According to r2SCAN on HSE06 geometries, the point defect Pd(Si) in zinc blende Si0.5Ge0.5 (ordered alloy, q = -1, S = 1/2, approximately C1 symmetry) (remark: not the lowest state that a search found; the ground state is unsure; sensitive to the k-mesh) has a net spin on all the Ge atoms of 0.49 electrons, a net spin on all the Pd atoms of 0.22 electrons and a net spin on all the Si atoms of 0.28 electrons.
According to r2SCAN on HSE06 geometries, the (Si(La)–Ge(La)) defect complex in A-type La2O3 (spin-1/2 center with charge +1 and roughly C1 symmetry) (remark: this charge is never the stable one) has a net spin on all the Ge atoms of 0.48 electrons, a net spin on all the La atoms of 0.03 electrons, a net spin on all the O atoms of 0.49 electrons and a net spin on all the Si atoms of 0.00 electrons.
According to r2SCAN on HSE06 geometries, the (Sn(Si)–Ge(Si)) defect complex in α-quartz SiO2 (spin-1/2 center with charge -1 and roughly C1 symmetry) (remark: a lower, rearranged state exists) has a net spin on all the Ge atoms of 0.01 electrons, a net spin on all the O atoms of 0.57 electrons, a net spin on all the Si atoms of 0.01 electrons and a net spin on all the Sn atoms of 0.40 electrons.
At the DD-PBE0 on HSE06 geometries level, the (V(Ge)–Sb(Ge)) defect complex in rutile GeO2 (P42/mnm, tetragonal) (spin-1/2 center with charge -2 and roughly C1 symmetry) shows a net spin on all the Ge atoms of -0.02 electrons, a net spin on all the O atoms of 1.02 electrons and a net spin on all the Sb atoms of 0.00 electrons.
At the DD-PBE0 on HSE06 geometries level, the (Si(Ge)–N(Ge)) defect complex in Ge (S = 1/2 center of roughly Cs symmetry in charge state 0, lattice constants from experiment) shows a net spin on all the Ge atoms of 0.90 electrons, a net spin on all the N atoms of 0.09 electrons and a net spin on all the Si atoms of 0.01 electrons.